First-principles data

## tetragonal YMg$_2$Cu$_4$ in I4/mmm, tetragonal
r2SCAN results
width of hyperbolic range: 0.00 eV
mean interband ε2 from 800 to 2500 nm: 37

## tetragonal Ca$_2$GaGe$_2$ in P4/mbm, tetragonal
r2SCAN results
width of hyperbolic range: 0.41 eV
mean interband ε2 from 800 to 2500 nm: 31

## Sc2NiIr in P4/mmm
r2SCAN results
width of hyperbolic range: 0.00 eV
mean interband ε2 from 800 to 2500 nm: 34

## rhombohedral Ni$_7$P$_3$ in R$\bar{3}$, rhombohedral
r2SCAN results
width of hyperbolic range: 0.00 eV
mean interband ε2 from 800 to 2500 nm: 40

## tetragonal AuTl$_2$ in I4/mcm, tetragonal
r2SCAN results
width of hyperbolic range: 0.00 eV
mean interband ε2 from 800 to 2500 nm: 54

## hexagonal rhodium monoboride
r2SCAN results
width of hyperbolic range: 0.00 eV
mean interband ε2 from 800 to 2500 nm: 9.7

## orthorhombic LaPdPt$_2$Ga$_2$ in Cmmm, orthorhombic
r2SCAN results
width of hyperbolic range: 0.00 eV
mean interband ε2 from 800 to 2500 nm: 29

## tetragonal ScTaPd$_{14}$ in P4/mmm, tetragonal
r2SCAN results
width of hyperbolic range: 0.00 eV
mean interband ε2 from 800 to 2500 nm: 39

## tetragonal Ag$_2$SnBi in P4/mmm, tetragonal
r2SCAN results
width of hyperbolic range: 0.00 eV
mean interband ε2 from 800 to 2500 nm: 49

## monoclinic AuIn$_8$Sn$_2$ in C2/m, monoclinic
r2SCAN results
width of hyperbolic range: 0.00 eV
mean interband ε2 from 800 to 2500 nm: 82

## MgZn2-type LuRe$_2$
r2SCAN results
width of hyperbolic range: 0.00 eV
mean interband ε2 from 800 to 2500 nm: 50

## Zr2Ti5NbCo2 in P4/mbm
r2SCAN results
width of hyperbolic range: 0.00 eV
mean interband ε2 from 800 to 2500 nm: 53